DFT results

Within EAM (force field), Ag$_{2}$PdPt$_{5}$ [P2/m] is found to have a Hill shear modulus of 55.35 GPa, a Hill-averaged Young's modulus of 152.4 GPa, a frequency of the highest optical mode at Γ in the computed cell of 221.6 cm^-1, a formation energy referenced to the R$\bar{3}$m phases of Pt$_{3}$Ag and Pd$_{3}$Ag of 24.25 meV atom⁻¹, a polycrystalline Poisson's ratio ν (Hill average) of 0.376 and a longitudinal sound velocity v$_{l}$ (polycrystalline) of 3.966 km s⁻¹.

Br$_{6}$Cs$_{2}$HgSn [R$\bar{3}$] (+3.6% (0001) biaxial strain) was studied in vdW-DF, where its atomic volume equals 39.3 Å^3/atom.